Compound	Symmetry	System	Theory	Remark	Result
InP	F-43m	Si on In's site at the P core of the perfect 60° dislocation, Burgers vector 1/2⟨110⟩, line along ⟨110⟩, glide plane (111), core structure: glide set, with a 5/7 ring and a single period, one defect per 16.7 Å of line	r2SCAN meta-GGA	-	distance from Si to its nearest atom (in the bulk, charge +1) 2.31 Å; Löwdin charge of Si (in the bulk, charge +1) 0.48 e
Gd-doped polar orthorhombic HfO2 (Pca2₁) with Gd on 12.5% of cation sites and charge-compensating vacancies on 3.12% of O sites	-	Hf28Gd4O62 SQS supercell, one configuration, matched to the polar phase's (111) plane at 0% biaxial strain, own lowest-energy orientation	DFT-LDA	not checked against measurements	shortest edge of the pseudocubic cell 5.030 Å; middle edge of the pseudocubic cell 5.079 Å; longest edge of the pseudocubic cell 5.194 Å
bare (110) surface of rutile GeO2	-	etch step PF3(g) → F (on 1 Ge) + PF2 (on 1 O) (PF3 breaking its P-F bond), supercell cross-section 1.07 nm²	transition-state theory on r2SCAN+rVV10	not checked against measurements; sensitive to the slab's thickness	log10 of the rate of crossing the barrier in s⁻¹ (from the gas at 1 Torr, per free site, 250 °C) 1.0; log10 of the rate of crossing the barrier in s⁻¹ (from the gas at 1 Torr, per free site, 600 °C) 1.1; log10 of the rate constant of crossing the barrier in s⁻¹ (from the adsorbed state, 25 °C) -0.2; log10 of the rate constant of crossing the barrier in s⁻¹ (from the adsorbed state, 250 °C) 5.1; log10 of the rate constant of crossing the barrier in s⁻¹ (from the adsorbed state, 600 °C) 8.0
reaction Ti(CH3)2Cp2* → Ti(CH2)(CH3)Cp2* + H* on Si/Ti-terminated Ti5Si3(0001)	-	-	RPBE//rev-vdW-DF2	the program warned about an electronic state; only an estimate, as no saddle converged	activation barrier from the adsorbed reactant 1.22 eV; energy of the transition state relative to the gas-phase reactant 1.08 eV
added Ni atom in a-Hf2Si2O5N2	-	cell average, taking the minimum-energy configuration from each cell	HSE06 on r2SCAN geometries	not checked against measurements; a learned potential made the glass; charge or spin leaves the guest in some cells	transition level above valence band (+3/+2) 0.12 eV
Al(CH3)Cl2* → Al(CH3)Cl* + Cl* on θ-CuAl2(101) (Al/Cu-terminated)	-	-	r2SCAN+rVV10//rev-vdW-DF2	this method puts whole depositions too far uphill	reaction energy (each species adsorbed separately) 0.01 eV
wurtzite AlN	-	substitutional titanium impurity at the aluminum site, charge 0, spin 1/2, about Cs symmetry, nucleus: Al with 4 N at 1.86 to 1.90 Å, 3.17 Å from the atom with the most spin, mean of 2 alike	r2SCAN on HSE06 geometries	-	quadrupole coupling eQVzz/h of ²⁷Al 1.99 MHz; net spin on the atom (in its Voronoi cell) 0.006 electrons
SiHI2 at Si-terminated MoSi2(112) (tetragonal polymorph) precovered by 1.8 C6H6 per nm²	-	cell cross-section 1.65 nm^2	optB88-vdW//rev-vdW-DF2	the same calculation in rev-vdW-DF2 missed its lab check on clean surfaces	formation energy (against HI(g), SiH4(g) and H2(g)) -2.74 eV